1. parallel bilayer GaSe with AbbA BccB stacking, under 4 GPa of vertical compressive stress, atomic planes lettered upward, capitals mark anions: rev-vdW-DF2 with spin-orbit coupling (remark: not checked against measurements) interlayer electrostatic potential difference (top minus bottom, averaged over each layer's atoms) -52.9 mV
2. antiparallel bilayer of H-WTe2 in AbA CbC stacking, bottom-up stacking notation, uppercase anions: rev-vdW-DF2 (remark: not checked against measurements) ω_shear (rigid layers) 7.9 cm-1, interlayer breathing mode of rigid layers 19.6 cm-1
3. α-quartz germanium dioxide (P3121), pair made of an aluminum dopant on a germanium site and a nitrogen dopant on an oxygen site, charge +1, spin 1/2, about C1 symmetry, nucleus: Ge with 3 O at 1.72 to 1.77 Å and 1 N at 1.92 Å, 1.92 Å from the atom with the most spin: r²SCAN on HSE06 geometries ⁷³Ge quadrupolar coupling constant 28.6 MHz, spin density integrated over the atom's Voronoi cell 0.003 electrons
4. w-aluminum nitride, iron dopant on an aluminum site, charge +1, spin 2, about C3v symmetry, nucleus: Al with 4 N at 1.89 Å, 5.01 Å from the atom with the most spin: HSE06 quadrupole coupling constant C_Q(²⁷Al) 0.35 MHz, spin density integrated over the atom's Voronoi cell 0.002 electrons, d contribution to the site's PAW-sphere spin magnetisation 0.001 electrons
5. clean NiAl(110), ordered monolayer of the phosphonic acid C12H27O3P (R-PO(OH)2 → RPO3* + H2, R = dodecyl), 3.46 molecules per square nanometre, with 2 in the computational cell: BEEF-vdW on rev-vdW-DF2 geometries (remark: not checked against measurements) substrate workfunction (WF) before SAM deposition 4.91 eV
6. amorphous In-Zn oxide (In:Zn = 1:5), O atom (bonded to 1 In and 4 Zn; 2.50 Å from the defect) at an O vacancy holding one H (charge -1; as H on metal; the missing O was bonded to 4 Zn; nearest metals Zn at 1.7 Å, Zn at 1.8 Å, Zn at 1.9 Å, Zn at 2.1 Å and Zn at 3.2 Å): r²SCAN (remark: such values missed their lab check; a learned potential made the glass; it may ionize in a larger cell; metals trap two of the electrons, and in HSE06 such forms are almost never as stable as charge +1) ¹⁷O C_Q -1.85 MHz, quadrupolar asymmetry 0.64
7. tungsten (W) (Im-3m), ordered Au-for-W substitution (1 per 16 W sites), W15Au (Pm-3m), neutral cell, [100] uniaxial tension with lateral and shear stresses relaxed: r²SCAN length of the most stretched W–W bond at 20% tensile strain 3.859 Å
8. gaseous SiMe3(nPr), name: trimethyl(propyl)silane: binary-encounter-Bethe (BEB) theory on G0W0 levels//ωB97X-D3(BJ) (remark: not checked against measurements) total electron ionization cross section at 12 eV 0.519 Å², total electron ionization cross section at 15 eV 2.74 Å², total electron ionization cross section at 20 eV 8.12 Å², total electron ionization cross section at 30 eV 15.7 Å², total electron ionization cross section at 50 eV 21.4 Å², total electron ionization cross section at 70 eV 22.3 Å²
9. the gas-phase ion-pair formation e⁻ + YCl2(NiPr2) → YCl(NiPr2)⁺ (rearranged) + Cl⁻ + e⁻: ωB97M-V//ωB97X-D3(BJ) (remark: not checked against measurements) reaction threshold energy from thermochemistry at 0 K 7.22 eV
10. (101)-oriented alpha-cristobalite SiO2 with a silanol number of 4.9 OH/nm2 (all single silanols), reaction O-H* + SiH3Me → O-SiH2Me* + H2 (first ligand exchange), calculated in a cell of 1.63 square nanometers: r²SCAN+rVV10 theoretical thin-slab band gap including surface states before the reaction 6.71 eV, theoretical band gap E_g of the thin slab with surface states at the transition-state geometry 5.34 eV, theoretical electronic gap of the thin slab model with its surface states following the reaction and release of any volatile product 6.55 eV
11. individual V atom on a free-standing 1H-WS2 monolayer in which O occupies one S site of the upper S plane, adsorbed from above, 81-atom sheet supercell: r²SCAN+rVV10 highest occupied molecular orbital (HOMO) energy with respect to the vacuum on the atom's side of the sheet -4.59 eV, lowest unoccupied eigenvalue aligned to the electrostatic vacuum potential on the atom's side -3.92 eV
12. the reaction MeCpH* → (MeCp)* + H* on Al-terminated D023-ZrAl3(110), MeCpH: 1-methylcyclopentadiene: RPBE//rev-vdW-DF2 (remark: not checked against measurements) reaction energy for separately adsorbed reactants and products -0.32 eV
13. C2H5* → C2H4* + H* step on a θ-CuAl2(101) slab with mixed Al/Cu termination: optB88-vdW//rev-vdW-DF2 (remark: not checked against measurements) reaction energy for separately adsorbed reactants and products 0.63 eV
14. amorphous In-Ga-Zn oxide (In:Ga:Zn = 1:3:6), O atom (bonded to 1 In and 2 Zn; 3.69 Å from the defect) at an O vacancy (charge +2; the missing O was bonded to 4 Zn; nearest metals Zn at 2.4 Å, Zn at 2.8 Å, Zn at 3.0 Å, Zn at 3.1 Å and Ga at 3.6 Å): LAK on r²SCAN geometries (remark: such values missed their lab check; a learned potential made the glass; includes a lasting rearrangement of the glass) ¹⁷O C_Q 4.69 MHz
15. initially bare Si(100), with buckled dimers (p(2×2)), after adding 13.5 F per nm², one impact of a neutral 25 eV H atom, incident along the normal, aimed at a point 0.1 Å from the highest Si atom, on a line that passes 1.30 Å from F 0.8 Å above the top and 1.50 Å from F 0.6 Å above the top, slab at 0 K, depths below the host's highest atom, negative above it: r²SCAN molecular dynamics (remark: the pseudopotentials make the closest collision's repulsion too low; one trajectory, not a mean) kinetic energy of the substrate at t = 5.7 fs 2.86 eV, kinetic energy of the substrate at t = 6.7 fs 2.89 eV, kinetic energy of the substrate at t = 7.7 fs 2.74 eV, kinetic energy of the substrate at t = 8.6 fs 2.54 eV, kinetic energy of the substrate at t = 51.3 fs 0.91 eV
16. fluorine-terminated m-HfO2(001) with a bridging F density of 7.6 nm⁻², O atom (in C6H15O3Si; bonded to C and Si; one of 2 alike) of reacted Si(OEt)4 (split into C6H15O3Si (on Hf and O) and C2H5O (on Hf)), surface concentration Γ = 0.95 nm⁻²: HSE06 ΔSCF on r²SCAN+rVV10 geometries (remark: its lab check passed, but had no case like this; one of several forms of this termination; the surface is metastable, as it has a lower form; other products may be lower) BE(O 1s) relative to E_vac of the surface prior to adsorption (single-line experimental calibration) 537.94 eV, oxygen 1s core-electron binding energy shift (ΔCEBE) from the same level in the substrate 1.46 eV